| Compound | Space group | Case | observed | Functional | Remark | Result |
|---|---|---|---|---|---|---|
| tetragonal TaNb$_9$O | P4/mmm | (001) surface | - | r2SCAN | - | work function φ 3.6 eV |
| trigonal CaMgTe$_2$ | P-3m1 | (10-10) surface | - | r2SCAN+rVV10 | - | surface formation energy 0.6 J m-2 |
| trigonal ZrNb$_2$C$_3$ | P-3m1 | - | - | r2SCAN | - | enthalpy of formation -0.8 eV atom⁻¹ |
| monoclinic BiCl$_3$ | C2/m | - | BiCl3 (Pna21): density 4.75 g/cm³ (printed as specific gravity), cohesive energy 951.2 kJ/mol, or 2.465 eV per atom (298 K, standard enthalpy of atomisation) | r2SCAN | - | density ρ 3.91 g/cm³; cohesive energy E$_c$ 2.69 eV atom⁻¹ |
| triclinic Tl$_2$Hg$_4$AlBr$_4$Cl$_5$ | P1 | - | - | HSEsol | - | clamped-ion dielectric permittivity ε(∞) 3.72; lowest optical phonon frequency at Γ 13 cm^-1; highest Γ-point phonon frequency including LO–TO splitting 517 cm^-1 |
| orthorhombic Rb$_2$AuAs | Cmcm | - | - | HSE06 with spin-orbit coupling | - | calculated bandgap energy 1.5 eV |
| orthoferrite YFeO$_3$ | - | - | - | r2SCAN+U | - | enthalpy of formation -2.9 eV atom⁻¹ |
| Cu2Hg3Ga2S2Cl6 | P-1 | - | - | HSEsol | without LO-TO splitting | highest-frequency Γ mode without LO–TO splitting 410 cm^-1 |
| B4O3N2 | P1 | - | - | r2SCAN+rVV10 | - | enthalpy of formation -2.0 eV atom⁻¹ |
| triclinic Cs$_4$TiO$_4$ | P-1 | - | - | r2SCAN | - | elastic shear modulus 10 GPa; Young's modulus 26 GPa |
| tetragonal Cu$_2$WTe$_4$ | I-42m | temperature: 300 | - | r2SCAN+rVV10 | - | κ$_L$ along the highest-κ direction at 300 K (r2SCAN, BTE) 4.56 W/m·K; isotopically pure average lattice thermal conductivity at 300 K (r2SCAN, BTE) 3.53 W/m·K; four-phonon contribution to the total scattering rate of heat-carrying phonons at 300 K (BTE, r2SCAN) 9.4 %; Λ$_{50}$ at 300 K (phonon BTE, r2SCAN) 55.7 nm; lattice thermal conductivity along the a axis at 300 K from the Boltzmann transport equation with r2SCAN 4.56 W/m·K; b-axis lattice thermal conductivity at 300 K from the Boltzmann transport equation with r2SCAN 4.56 W/m·K |
| tetragonal LaNd$_2$BiThO$_4$Te | P4mm | - | - | HSE06 | 4f levels left out | calculated direct gap E$_g$^dir 0.81 eV |
| tetragonal Cs$_2$CaSnCl$_6$ | P4 | - | - | HSE06 | - | calculated bandgap energy 3.3 eV |
| cubic Mg$_3$AlHf$_{12}$C$_4$N$_{12}$ | Im-3m | - | - | r2SCAN | - | mean atomic volume 11 Å^3/atom |
| triclinic Ca$_{10}$Cr$_4$O$_{17}$(PO$_4$)$_2$ | P1 | - | - | PBEsol+U, of the electrons alone, at long wavelengths | - | index of refraction 1.978; birefringence Δn 0.051 |
| hexagonal Ho$_5$Al$_4$ | P6$_3$/mcm | - | - | r2SCAN | - | elastic shear modulus 39 GPa; Young's modulus 97 GPa |
| tetragonal SrCuBS$_4$ | I4/mcm | - | - | r2SCAN | - | mean atomic volume 22 Å^3/atom |
| trigonal Na$_5$Ca$_2$LaN$_2$ | P3m1 | - | - | vdW-DF-cx | - | density ρ 2.07 g/cm³; formation energy with respect to competing phases 38 meV/atom; DOS at the Fermi level 0.35 per eV per atom |
| tetragonal CdGeAs$_2$ | I-42d | temperature: 300, grain: 50 | thermal conductivity 4.8 W/(m K) | Boltzmann equation in PET-MAD, on a structure that the potential relaxed and DFT didn't | - | MLIP-BTE ⟨κ$_{lat}$⟩ at 300 K 8.27 W/m·K; lattice thermal conductivity along the most conductive direction at 300 K from the Boltzmann transport equation with a machine-learned potential 8.40 W/m·K; min. principal κ$_L$ (300 K, BTE, MLIP) 8.21 W/m·K; κ$_L$ anisotropy (max/min) at 300 K from the phonon BTE with an ML potential 1.02; average lattice thermal conductivity without isotope scattering at 300 K from the Boltzmann transport equation with a machine-learned interatomic potential 8.37 W/m·K; avg. phonon linewidth/frequency (300 K, BTE, ML potential) 1.24 % |
| orthorhombic CsIn$_2$SbAs | Pmmn | - | - | PBEsol | - | electrical resistivity at 300 K 41 μΩ cm |
| tetragonal ZnSb$_2$ | P4$_1$2$_1$2 | temperature: 600, bands: hse06, carriers: holes, doping: 19 | - | strained cells' levels (r2SCAN, without spin-orbit coupling) | - | deformation potential constant for holes 1.2 eV |
| cubic ordered Cd$_{0.5}$Zn$_{0.5}$I$_2$ | P-43n | - | - | r2SCAN | - | mean atomic volume 53 Å^3/atom |
| rhombohedral Ta$_2$Fe$_3$AlSb | R3m | - | - | r2SCAN | - | bulk modulus B 207 GPa |
| hexagonal Ta$_2$V$_3$Si | P6$_3$/mmc | (10-10) surface | - | r2SCAN | - | work function φ 4.4 eV |
| Pd2Cu3 | I4/mmm | - | - | the RPA on formation and cohesion (on r2SCAN's orbitals) | - | RPA-calculated E$_{form}$ -0.13 eV atom⁻¹; RPA atomization energy per atom 3.51 eV atom⁻¹ |
| tetragonal Al$_2$GeTe | I-42d | - | - | r2SCAN+rVV10, Reuss's bound at 300 K | - | bulk modulus (Reuss bound) at 300 K calculated with r²SCAN 55.8 GPa |
| orthorhombic CaNb$_2$O$_4$ | Pbcm | temperature: 300 | - | Boltzmann equation in PET-MAD, on a structure that the potential relaxed and DFT didn't | - | off-diagonal share of the lattice thermal conductivity at 300 K in an MLIP-based BTE calculation 1.70 %; four-phonon scattering fraction for heat-carrying phonons at 300 K (BTE, MLIP) 5.4 %; mean free path above which phonons carry half of the heat at 300 K (Boltzmann transport, machine-learned potential) 49.9 nm; lattice thermal conductivity κ$_a$ at 300 K (Boltzmann transport, ML potential) 17.75 W/m·K; lattice thermal conductivity along the b axis at 300 K from the Boltzmann transport equation with a machine-learning potential 21.98 W/m·K; c-axis κ$_{lat}$ at 300 K from Boltzmann transport with a machine-learned force field 6.58 W/m·K |
| hexagonal Cs$_3$Ag | P-6m2 | spin polarisation off | - | r2SCAN | - | density ρ 2.28 g/cm³; cohesive energy E$_c$ 1.20 eV atom⁻¹; DOS at the Fermi level 0.867 per eV per atom |
| tetragonal RbTlCu$_2$O$_2$ | P-4m2 | temperature: 300, bands: hse06, carriers: holes, doping: 19 | - | strained cells' stresses (r2SCAN+U) | - | longitudinal elastic constant supplied to AMSET 37 GPa |
| Bi2SeS2 | R3m | - | - | perturbation theory (r2SCAN) | - | AMSET input high-frequency relative permittivity 12.9 |
| cristobalite-type BPO$_4$ | I-4 | - | - | r2SCAN | - | calculated bandgap energy 8.2 eV |
| orthorhombic NdBiTeO$_6$ | P2$_1$2$_1$2$_1$ | - | - | r2SCAN | - | elastic shear modulus 46 GPa; Young's modulus 123 GPa |